Calculated properties

Task: estimate the WC result for HgZn4Te5 [I-4m2].
Answer: reciprocal of the direction-averaged inverse hole effective mass 0.143 m0

Q: What does MACE-MPA-0+D3(BJ) (machine-learned potential) give for In3Ga3P2As4 [C222]?
A: The ΔE_f is -0.24 eV atom⁻¹.

Task: estimate the r2SCAN+D3(BJ) result for P_Se (site 6 of 6) in TaW3Se6Te2 [P3m1] (1 out of 18).
Answer: electronic DOS in a window of about ±0.4 eV centered on the Fermi energy 0.305 states/eV per atom

Task: estimate the DFT-PBEsol result for Cu_Ni in half-Heusler YbNiSb (1 out of 8) (remark: doubtful).
Answer: electronic DOS in a window of about ±0.4 eV centered on the Fermi energy 4.514 states/eV per atom and total spin magnetic moment of the cell 2.643 μB

Q: What does DFT-PBEsol give for YInSe2 [R3m]?
A: The V/N is 27.3 Å^3/atom.

Task: estimate the DFT-r2SCAN result for neutral Li_Ti in 3R-lithium titanium disulfide [R-3m] (52-atom supercell, elemental reference states).
Answer: E_f 0.58 eV

Q: What does LAK give for As substituting for O (site 2 of 7) in Mg2V2O7 [P-1] (7.14% As)?
A: The total spin magnetic moment of the cell is 1 μB and the largest single-site spin moment (m_max) is 0.910 μB.

Q: What does DFT-r2SCAN give for the (100) surface of Sr3As2 [Immm] (11.4 Å film)?
A: The surface energy σ is 0.78 J/m².

Task: estimate the rev-vdW-DF2 result for neutral V_H in beryllium dihydride [I-42d] (48-site supercell).
Answer: calculated energy of the lowest unoccupied state relative to the highest occupied state 1.127 eV

Task: estimate the r2SCAN+rVV10 result for HfPd4Te5Se5 [P3m1].
Answer: unit cell dimension a 3.882 Å and c lattice constant 26.98 Å

Q: What does DFT-PBEsol give for Mn4Co4Si3Ge [Pm] (remark: doubtful: the average over energy may be far from the value at the Fermi level itself, and can even change the other way)?
A: The electronic DOS in a window of about ±0.4 eV centered on the Fermi energy is 0.706 states/eV per atom.

Q: What does DFT-HSE06 give for the (11-20) surface of TiVMo2N4 [P3m1] (4.2 Å film) (remark: doubtful: it includes the strain energy of another functional's geometry)?
A: The surface energy σ is 2.56 J/m².

Task: estimate the DFT-PBEsol result for a neutral Au-on-Cu antisite in BaAu8Cu4 [C2/m] (26-atom cell, from the pure elements).
Answer: E_f 0.05 eV

Q: What does PBEsol+DMFT give for Bi_As (3-fold site) in Ca3Cu2Mn2As4 [P-3m1] (1 out of 12)?
A: The maximum long-time d-shell magnetic moment in the paramagnetic phase is 3.917 μB and the largest instantaneous d-shell magnetic moment is 4.012 μB.

Q: What does MS-PBEl give for the (010) surface of AgHg2InS4 [Cm] (8.2 Å film) (remark: doubtful: it includes the strain energy of another functional's geometry)?
A: The surface energy σ is 0.11 J/m².

Q: What does DFT-PBEsol give for Ag_Cu in infinite-layer SrCuO2 (1 out of 8)?
A: The energy of substitution is 1.05 eV.

Q: What does DFT-r2SCAN give for Zr_Y (6-fold site) in Y7RuI12 [R-3] (1 out of 14) (remark: doubtful)?
A: The spin polarisation near the Fermi level is -9.57 % and the total spin magnetic moment of the cell is 6.351 μB.

Q: What does MS-PBEl give for Mo substituting for V in Nb2V3Rh [P63/mmc] (5.56% Mo)?
A: The electronic DOS in a window of about ±0.4 eV centered on the Fermi energy is 1.027 states/eV per atom.

Task: estimate the DFT-PBEsol result for the Y4InSnC2 (11-20) surface [P-6m2] (5.4 Å thick film).
Answer: surface energy σ 1.28 J/m²

Task: estimate the r2SCAN+D3(BJ) result for C substituting for N (site 1 of 9) in BiN9 [P-1] (1 in 36).
Answer: unit cell dimension a 6.460 Å, unit-cell edge length b 6.823 Å, c lattice constant 6.865 Å, average nearest-neighbor distance at the doped site 1.247 Å and relative change in volume per atom 1.364 %

Q: What does PBEsol+D3(BJ) give for Au_Ga in chalcopyrite silver gallium diselenide (1 out of 8) (remark: doubtful)?
A: The total spin magnetic moment of the cell is 0.229 μB and the largest single-site spin moment (m_max) is 0.025 μB.

Task: estimate the PBEsol+SOC result for the Fe3As (10-10) surface [P63/mmc] (4.3 Å thick film).
Answer: WF 4.61 eV

Task: estimate the optB88-vdW result for the CsLiTlBi (11-20) surface [R3m] (4.9 Å thick film).
Answer: ionization energy 3.54 eV

Q: What does DFT-HSE06 give for the (010) surface of Ge3C [Imm2] (11.8 Å film) (remark: doubtful: it includes the strain energy of another functional's geometry)?
A: The surface energy σ is 0.07 J/m².

Task: estimate the DFT-PBEsol result for the (101) surface of LaPd4Sn2 [I4/mcm] (14.6 Å film).
Answer: WF 4.14 eV

Q: What does r2SCAN+D3(BJ) give for Sb_Se (next to 1 Hf and 2 Ta) in TiHf2TaSe8 [C2/m] (1 out of 24)?
A: The energy of substitution is 1.93 eV.

Task: estimate the DFT-r2SCAN result for the (100) surface of La3Fe2B2N3 [I4/mmm] (7.3 Å film).
Answer: electronic DOS in a window of about ±0.2 eV centered on the Fermi energy 0.332 states/eV per atom, spin polarisation near the Fermi level 5.43 % and largest single-site spin moment (m_max) 2.702 μB

Q: What does HISS give for the ordered Na0.5Li0.5O (11-20) surface [P63/mmc] (8.2 Å thick film)?
A: The calculated minimum direct band gap is 4.603 eV.

Q: What does DFT-PBEsol give for a neutral As-on-Sb antisite (site 1 of 2) in In2Ga2AsSb3 [Amm2] (32-atom cell)?
A: The calculated energy of the lowest unoccupied state relative to the highest occupied state is 0.000 eV.

Task: estimate the DFT-PBEsol result for La2Pd2Cu [Immm].
Answer: V/N 21.4 Å^3/atom

Q: What does DFT-HSE06 give for the (010) surface of TiTaMo4 [Cmmm] (14.3 Å film)?
A: The WF is 3.94 eV.

Q: What does DFT-PBEsol give for a sheet of Pd2GeO6?
A: The electron affinity (EA) is 6.22 eV.